Simulation summary

crystal; symmetry; case; functional; remark; result
MoIr2; -; (001)-oriented film, film thickness ca. 11 Å, {0001} surface in the underlying hexagonal setting; vdW-DF2; -; density of states within about 0.2 eV of the Fermi level 0.920 states/eV per atom
ScAu8Ag2; C2/m; (100) surface, 21.4 Å film; HSE06; -; density of states within about 0.2 eV of the Fermi level 0.233 states/eV per atom
VWFe2; -; (110)-oriented film, thickness ≈ 8 Å, Ni substituted for the outermost Fe; HSE12s; -; density of states within about 0.2 eV of the Fermi level 0.570 states/eV per atom
iridium oxide (IrO2); -; (100)-oriented film, thickness ≈ 9 Å, S substituted for the outermost O; LDA; -; density of states within about 0.2 eV of the Fermi level 0.501 states/eV per atom
orthorhombic V2Rh3 (001); Immm, orthorhombic; 13.7 Å thick layer; HSE06; -; density of states within about 0.2 eV of the Fermi level 0.671 states/eV per atom
monoclinic Co2Cu5 (001); C2/m, monoclinic; 7.6 Å thick layer; HSE06; -; "density of states within about 0.2 eV of the Fermi level 0.280 states/eV per atom; spin polarisation near the Fermi level -11.71 %; largest spin moment on one atom 1.994 μB"
cubic NiSeS (001); P213, cubic; 8.5 Å thick layer; LDA; -; density of states within about 0.2 eV of the Fermi level 0.635 states/eV per atom
hexagonal Hf3Pt2NiAl3 (10-10); P-62m, hexagonal; 12.2 Å thick layer; r²SCAN; doubtful; density of states within about 0.2 eV of the Fermi level 0.520 states/eV per atom
monoclinic TiAlNb2C4 (010); C2/m, monoclinic; 7.7 Å thick layer; r²SCAN; -; density of states within about 0.2 eV of the Fermi level 0.316 states/eV per atom
hexagonal TaNiSi (10-10); P-62m, hexagonal; 15.9 Å thick layer; r²SCAN; -; density of states within about 0.2 eV of the Fermi level 0.680 states/eV per atom
cubic platinum digermanide (PtGe2); Fm-3m, cubic; -; HSE06; -; "density of states within about 0.2 eV of the Fermi level 0.335 states/eV per atom; mean Fermi velocity 8.600 10⁵ m/s"
CaAu2GaGe; P4/nmm; (100) surface, 6.4 Å film; PBEsol; -; density of states within about 0.2 eV of the Fermi level 0.605 states/eV per atom
rhombohedral Fe2Sb3; R-3c, rhombohedral; -; HISS; -; "density of states within about 0.2 eV of the Fermi level 0.336 states/eV per atom; spin polarisation near the Fermi level -0.25 %; largest spin moment on one atom 2.277 μB"
SrAuAg; Pnma; (110) surface, 7.9 Å film; r²SCAN; -; density of states within about 0.2 eV of the Fermi level 0.410 states/eV per atom
tetragonal Ru3RhAl4 (110); P4/mmm, tetragonal; 6.3 Å thick layer; HSE06; -; density of states within about 0.2 eV of the Fermi level 0.315 states/eV per atom
Pd3Sn; I4/mmm; -; PBEsol; -; "density of states within about 0.2 eV of the Fermi level 0.342 states/eV per atom; mean Fermi velocity 7.980 10⁵ m/s"